Computed values

According to GGA-PBEsol, B1 zinc oxide(110) (thickness t = 6.0 Å) has a surface energy σ of 1.54 J/m^2.